HSE run on ordered Ga0.875Al0.125As in F-43m, Pt-on-Al substitution (PtAl), atomically ordered alloy finished: nearest-neighbor Pt-As distance (charge state +1) = 2.41 Å, displacement of Pt from the lattice site in charge state +1 = 0.12 Å, nearest-neighbor Pt-As distance (charge state 0) = 2.40 Å, displacement of Pt from the lattice site in charge state 0 = 0.10 Å, nearest-neighbor Pt-As distance (charge state -1) = 2.42 Å, displacement of Pt from the lattice site in charge state -1 = 0.11 Å